Computed values

formula & symmetry & case & method & remark & surface formation energy [J/m2] \\
\hline
Ti4GaAlN2 & P-6m2 & (11-20) surface, 4.5 Å film & PBEsol & - & 2.39 \\
monoclinic BaSn₂Te₃(100) slab & C2/c, #15 & film thickness 14.0 Å & TM & doubtful: it includes the strain energy of another functional's geometry & 0.28 \\
trigonal Pd₂NiTe₆(10-10) slab & P-31m, #162 & film thickness 11.9 Å & HSE06 & doubtful: it includes the strain energy of another functional's geometry & 0.54 \\
orthorhombic Sr₃AsBi(100) slab & Pmmn, #59 & film thickness 9.6 Å & WC & doubtful: it includes the strain energy of another functional's geometry & 0.71 \\
hexagonal ScVB₄(11-20) slab & P6/mmm, #191 & film thickness 6.0 Å & r²SCAN & - & 3.40 \\
CaRhBi & Pnma & (010) surface, 4.7 Å film & r²SCAN & - & 0.64 \\
rhombohedral Ti₃Ru₄Zn(11-20) slab & R-3m, #166 & film thickness 6.4 Å & PET-MAD-S 1.6 (machine-learned potential) & - & 2.68 \\
tetragonal Y₄RuPt₃(110) slab & P4/mmm, #123 & film thickness 4.8 Å & HSE06 & doubtful: it includes the strain energy of another functional's geometry & 1.15 \\
tetragonal YC2 & I4/mmm & (001) surface, 9.2 Å film & MS0 & doubtful: it includes the strain energy of another functional's geometry & 1.10 \\
ilmenite-type calcium stannate(10-11) slab & - & film thickness 13.6 Å & r²SCAN+rVV10+SOC & - & 1.64 \\
tetragonal Rh₄PdGa₅(101) slab & P4/mmm, #123 & film thickness 11.6 Å & PBEsol & - & 2.07 \\
Tl2HgSiTe4 & I-42m & (001) surface, 10.5 Å film & PET-OMat-S (machine-learned potential) & - & 0.38 \\
monoclinic Mg₂B(010) slab & C2/m, #12 & film thickness 9.4 Å & r²SCAN+rVV10 & doubtful: it includes the strain energy of another functional's geometry & 1.37 \\
orthorhombic ordered Cd₀.₄Zn₀.₆S₀.₈Se₀.₂(010) slab & Imm2, #44 & film thickness 7.9 Å & PET-OMat-S (machine-learned potential) & - & 0.34 \\
rhombohedral MgLaAu₄Zn₂(10-10) slab & R-3m, #166 & film thickness 6.4 Å & PET-MAD-S 1.6 (machine-learned potential) & - & 1.10 \\
tetragonal niobium oxide arsenate (NbAsO₅) & P4/n, #85 & (100) face, film thickness 16.5 Å & r²SCAN+D3(BJ)-ATM+SOC & doubtful: it includes the strain energy of another functional's geometry & 1.30 \\
tetragonal Cs₂GeCl₄Br₂(101) slab & I4/mmm, #139 & film thickness 11.9 Å & HSE06 & - & 0.06 \\
SrIn8 & I4/mmm & (100) surface, 9.8 Å film & PBEsol & doubtful: the cells may differ in a second way, such as a distortion that only some of them made, so their differences needn't come from the stated change & 0.43 \\
orthorhombic KCaClBr₂(110) slab & Cmcm, #63 & film thickness 12.1 Å & r²SCAN+D3(BJ)-ATM & doubtful: it includes the strain energy of another functional's geometry & 0.40 \\
monoclinic MgHg₂SeTe₂(010) slab & Cm, #8 & film thickness 6.8 Å & PET-MAD-S 1.6 (machine-learned potential) & - & 0.28 \\
monoclinic BeTlBr₃(001) slab & C2/m, #12 & film thickness 10.8 Å & PET-MAD-S 1.6 (machine-learned potential) & - & 0.05 \\
hexagonal Au₃Ag₂In(11-20) slab & P-6m2, #187 & film thickness 5.9 Å & r²SCAN & doubtful: the cells may differ in a second way, such as a distortion that only some of them made, so their differences needn't come from the stated change & 0.73 \\
tetragonal Ga₂GeBi(110) slab & I-42d, #122 & film thickness 8.5 Å & HSE06 & doubtful: it includes the strain energy of another functional's geometry & 0.39 \\
hexagonal ZrAuIn(11-20) slab & P6₃/mmc, #194 & film thickness 9.6 Å & OFR2 & doubtful: it includes the strain energy of another functional's geometry & 1.27 \\
monoclinic Pb₂Ti₃O₈(110) slab & C2/m, #12 & film thickness 16.0 Å & optPBE-vdW & doubtful: it includes the strain energy of another functional's geometry & 0.62 \\
δ-platinum dibismuthide(110) slab & - & film thickness 8.6 Å & PBEsol & - & 0.82 \\
monoclinic WSb₂S(110) slab & C2/m, #12 & film thickness 15.6 Å & r²SCAN+SOC & doubtful: it includes the strain energy of another functional's geometry & 0.86 \\
rhombohedral Ti₂Ru₄PtAl₃(11-20) slab & R3m, #160 & film thickness 8.5 Å & r²SCAN+SOC & doubtful: it includes the strain energy of another functional's geometry & 2.57 \\
monoclinic FeCo₂(110) slab & C2/m, #12 & film thickness 13.6 Å & r²SCAN & - & 2.74 \\
tetragonal Sc₄NiCu₃(110) slab & P4/mmm, #123 & film thickness 11.2 Å & PET-OMat-S (machine-learned potential) & - & 1.15 \\
Mn2Fe3Ni2 & C2/m & (100) surface, 4.9 Å film & r²SCAN & not the ground state; doubtful: it includes the strain energy of another functional's geometry & 2.06 \\
hexagonal TaCo₃(0001) slab & P6₃/mmc, #194 & film thickness 10.3 Å & HSE06 & doubtful: it includes the strain energy of another functional's geometry & 0.51 \\